Calculated properties

## amorphous In2O3, In atom (with a share of the trapped electrons; neighbours O at 2.11, 2.12, 2.15 and 2.35 Å; nearest metal In at 3.05 Å; 4.42 Å from the defect) at interstitial H (charge -1; as a hydroxyl; nearest metals In at 2.6 Å, In at 2.7 Å, In at 2.8 Å, In at 2.8 Å and In at 2.9 Å)
r2SCAN meta-GGA results
remark: such values missed their lab check, which had only other elements; a learned potential made the glass; metals trap two of the electrons, and in HSE06 such forms are almost never as stable as charge +1; includes a lasting rearrangement of the glass
¹¹⁵In NMR quadrupolar coupling parameter C_Q: -231 MHz
EFG asymmetry parameter η: 0.48

## amorphous indium gallium zinc oxide with an atomic ratio of In:Ga:Zn = 3:2:1, In atom (bonded to 6 O at 2.04 to 2.39 Å), quenched sample no. 5, free of defects
r2SCAN meta-GGA results
remark: such values missed their lab check, which had only other elements; a learned potential made the glass
¹¹⁵In NMR quadrupolar coupling parameter C_Q: -272 MHz
EFG asymmetry parameter η: 0.56